First-principles data

At the r2SCAN meta-GGA level, CrPd8 in I4/mmm (remark: metallic, and in good metals electrons carry most of the heat) shows a bulk/shear modulus ratio of 3.88, a longitudinal speed of sound of 4.61 km/s, a transverse wave speed cT of 2.02 km/s, an average speed of sound of 2.28 km/s, a θD of 277 K and a κL,min of 0.80 W/(m K).
According to r2SCAN+U, Rb4LiPu3O12 in I4/m has a μ_0M_s of 0.11 T.